Calculated properties

r2SCAN with HSE06 band edges predicts that Si_{Ga} in Ca5Ga6O14 (Cmc21) (8b lattice site, (x, y, z) = (0.14, 0.15, 0.74), growth limit where this defect forms most easily) (remark: further charges may be stable) has a formation energy with Fermi level at valence band top (charge +1) of -2.91 eV and a formation energy with Fermi level at valence band top (charge -1) of 6.78 eV.

r2SCAN with HSE06 band edges gives C_{As} in ordered BeSn0.5Si0.5As2 (I-4) (under the most favorable growth conditions for the defect) a formation energy with Fermi level at valence band top (charge 0) of 2.71 eV and a formation energy with Fermi level at valence band top (charge -1) of 2.74 eV.

r2SCAN+rVV10 with HSE06 band edges gives V_{Cu} in CuMgInTe3 (Cm) (under the most favorable growth conditions for the defect) (remark: further charges may be stable) a formation energy with Fermi level at valence band top (charge -1) of 0.78 eV.

r2SCAN with HSE06 band edges gives V_{Ga} in CuPt-ordered GaAs0.5P0.5 (Wyckoff 3a (0, 0, 0), at the chemical potential limit that most favors the defect) (remark: further charges may be stable) a formation energy with Fermi level at valence band top (charge -3) of 5.04 eV.

r2SCAN with HSE06 band edges gives Sn_{Ba} in Ba6SnNb4O18 (R-3m) (6c site (0, 0, 0.09), most favorable growth conditions for this defect) (remark: further charges may be stable) a formation energy with Fermi level at valence band top (charge +2) of -3.46 eV, a formation energy with Fermi level at valence band top (charge +1) of -1.42 eV and a formation energy with Fermi level at valence band top (charge 0) of 0.27 eV.

r2SCAN+rVV10 with HSE06 band edges gives Zn_{Ag} in AgZnGaTe3 (Cm) (under the most favorable growth conditions for the defect) a formation energy with Fermi level at valence band top (charge +1) of -0.02 eV and a formation energy with Fermi level at valence band top (charge 0) of 0.94 eV.

r2SCAN with HSE06 band edges gives Fe on Zn's site in Ag2ZnSiS4 (Pc) (in the growth that favours it most) a formation energy with Fermi level at valence band top (charge +1) of -0.82 eV, a formation energy with Fermi level at valence band top (charge 0) of 0.02 eV and a formation energy with Fermi level at valence band top (charge -1) of 2.60 eV.

r2SCAN with HSE06 band edges predicts that V_{Cl} in Suzuki-type Na6CdCl8 (lattice site 24e (0.24, 0, 0), growth environment where the defect forms most readily) (remark: further charges may be stable) has a formation energy with Fermi level at valence band top (charge +1) of -2.12 eV, a formation energy with Fermi level at valence band top (charge 0) of 1.96 eV and a formation energy with Fermi level at valence band top (charge -1) of 6.01 eV.